DFT results

At the B3LYP-D4/C-PCM level, the transition state in the aqueous cleavage of the Zr-O bond of Zr(OH)F2-OZr(OH)3 (a cluster model of ZrO2) by OH⁻ (3 further explicit waters, etchant at 1 mol/L, hydrolysis; at this point: Zr-O breaks) shows a Zr(central)–O(leaving) bond length of 3.113 Å and an imaginary-mode frequency νi (magnitude) of 123 cm-1.
At the B3LYP-D4/C-PCM level, the second intermediate in the aqueous cleavage of the Zr-O bond of Zr(OSiH3)2(OH)-OSiH3 (a cluster model of a silicate of Zr) by HF (3 further explicit waters, etchant at 1 mol/L, a path on which the metal first binds the new group; at this point: with the bond whole and a new group other than water on the metal) shows a Zr(central)–O(leaving) bond length of 2.334 Å, a Zr-F bond length (entering group) of 2.049 Å and a new bond–leaving group bond angle of 82 °.
According to B3LYP-D4/C-PCM, the third intermediate in the aqueous cleavage of the Zr-O bond of Zr(OH)3-OZr(OH)3 (a cluster model of ZrO2) by HO2⁻ (keeping its O-O bond) (3 further explicit waters, etchant at 1 mol/L, a path on which the metal first binds the new group; at this point: with the bond whole and a new group other than water on the metal) has a Zr(central)–O(leaving) bond length of 2.184 Å.
According to B3LYP-D4/C-PCM, the second intermediate in the aqueous cleavage of the Zr-O bond of Zr(OH)3-OZr(OH)3 (a cluster model of ZrO2) by HF with H3O⁺ (3 further explicit waters, etchant at 1 mol/L, its parts already together, a path on which the metal first binds the new group; at this point: with the bond whole and a new group other than water on the metal) has a Zr(central)–O(leaving) bond length of 2.168 Å, a Zr-F bond length (entering group) of 1.990 Å and a new bond–leaving group bond angle of 89 °.